Simulation summary

Q: What does DFT-r2SCAN give for tetragonal MnCr2O6 (P42/mnm)?
A: The density is 5.03 g/cm³, the energy above competing phases is 17 meV/atom, the cohesive energy is 5.14 eV/atom and the states at Fermi level is 0.13 per eV per atom.

Task: estimate the r2SCAN+rVV10 result for orthorhombic BaSiH2 (Pnma).
Answer: density 3.87 g/cm³, energy above competing phases 22 meV/atom and cohesive energy 3.40 eV/atom

Task: estimate the DFT-r2SCAN result for c-Zr3N4 (I-43d).
Answer: density 7.03 g/cm³, energy above competing phases 61 meV/atom and cohesive energy 6.92 eV/atom
Experiment gives Zr3N4 (I-43d) a density of 7.15 g/cm³ (cubic (c-Zr3N4)).

Task: estimate the DFT-PBE result for rhombohedral NaCrSe2 (R-3m).
Answer: density 4.58 g/cm³, energy above competing phases -50 meV/atom and cohesive energy 3.42 eV/atom

Q: What does DFT-r2SCAN give for tetragonal HgPdF4 (I4/mcm)?
A: The density is 7.69 g/cm³, the energy above competing phases is 17 meV/atom and the cohesive energy is 2.84 eV/atom.

Task: estimate the r2SCAN+rVV10 result for hexagonal WBe2C2 (P63/mmc).
Answer: density 9.29 g/cm³, energy above competing phases 14 meV/atom, cohesive energy 6.57 eV/atom and states at Fermi level 0.06 per eV per atom

Q: What does DFT-r2SCAN give for rhombohedral ordered YOBr0.5Cl0.5 (R3m)?
A: The density is 4.35 g/cm³ and the energy above competing phases is 8 meV/atom.

Q: What does r2SCAN+U give for K3VBr5 (P63/mcm)?
A: The density is 3.45 g/cm³ and the energy above competing phases is 62 meV/atom.

Task: estimate the r2SCAN+rVV10 result for rhombohedral NaZnIn2S4 (R-3m).
Answer: density 4.73 g/cm³, energy above competing phases 117 meV/atom, cohesive energy 3.41 eV/atom and states at Fermi level 0.16 per eV per atom

Q: What does DFT-r2SCAN give for trigonal Li3PrBi2 (P-3m1)?
A: The density is 6.69 g/cm³, the energy above competing phases is -25 meV/atom and the states at Fermi level is 0.02 per eV per atom.

Task: estimate the DFT-r2SCAN result for FrGdV2O7 (R3m).
Answer: density 4.36 g/cm³ and energy above competing phases 40 meV/atom

Q: What does DFT-r2SCAN give for monoclinic LiAgO2 (C2/m)?
A: The density is 5.64 g/cm³, the energy above competing phases is 36 meV/atom and the cohesive energy is 3.39 eV/atom.